First-principles data

Calculations on Cd3Te2Se in Cc with HSE06 with spin–orbit coupling yield a undoped Seebeck coefficient (900 K) of -488 μV/K.

Calculations on ScSb3Te6 in R-3m with r²SCAN with spin–orbit coupling (remark: The undoped crystal's own electrons and holes change the coefficient by 10 μV/K or more up to 10¹⁸ per cm³ at 600 K and up to 10¹⁹ at 900 K, and the second set's often at heavier doping and lower temperature too. Those values, of which some even have their sign reversed, hang on the gap, and on giving electrons and holes the same relaxation time. r2SCAN usually makes a gap too narrow. HSE06 gives these bands a gap of 0.87 eV) yield a undoped Seebeck coefficient (a, 300 K) of -152 μV/K, a undoped Seebeck coefficient (a, 600 K) of -116 μV/K, a undoped Seebeck coefficient (a, 900 K) of -107 μV/K, a undoped Seebeck coefficient (c, 300 K) of 1046 μV/K, a undoped Seebeck coefficient (c, 600 K) of 606 μV/K and a undoped Seebeck coefficient (c, 900 K) of 423 μV/K.

Calculations on tetragonal InSe (indium monoselenide) in I4/mmm, #139 with r²SCAN with spin–orbit coupling (remark: The undoped crystal's own electrons and holes change the coefficient by 10 μV/K or more up to 10²⁰ per cm³ at 300 K, up to 10²⁰ at 600 K and up to 10²⁰ at 900 K, and the second set's often at heavier doping and lower temperature too. Those values, of which some even have their sign reversed, hang on the overlap, and on giving electrons and holes the same relaxation time. r2SCAN can close a real gap. HSE06 gives these bands a gap of 0.13 eV) yield a undoped Seebeck coefficient (300 K) of -11 μV/K, a undoped Seebeck coefficient (600 K) of -20 μV/K and a undoped Seebeck coefficient (900 K) of -27 μV/K.

Calculations on chalcopyrite InAlAs2 in I-42d with HSE06 with spin–orbit coupling yield a undoped Seebeck coefficient (a, 900 K) of -600 μV/K and a undoped Seebeck coefficient (c, 900 K) of -573 μV/K.